Computed values

compound  case  theory  remark  result
gas-phase dissociation Co(CO)2(NO)(PMe3)⁻ → Co(CO)(NO)(PMe3)⁻ + CO  -  ωB97M-V//ωB97X-D3(BJ)  not checked against measurements; spin-contaminated  reaction energy for dissociation at 0 K 1.05 eV
H adsorbed on the Si-terminated (112) surface of tetragonal WSi2 with 9.6 preadsorbed Cl atoms per nm²  1.24 nm² cell  rev-vdW-DF2  the surface itself rearranges; the layer rearranges into a lower form than its reference; the search may have missed a lower arrangement of the layer; may include a further rebuilding of the surface  total net Bader charge summed over the adsorbate atoms -0.64 e; ΔWF on adsorption 0.04 eV; ω_max of the adsorbate (harmonic) 1757 cm^-1